At the r2SCAN meta-GGA level, Ta₅Ga₂Sn in Fmmm shows an unscreened Drude ħω_p of 2.97 eV, a lowest of the three principal unscreened plasma energies of 2.48 eV, an energy of the lowest plasmon mode of 19.88 eV, a solar absorptance of an opaque sample of 46 %, a daylight transmission at 10 nm thickness of 22 % and a spectral width of the indefinite-permittivity range of 0.00 eV.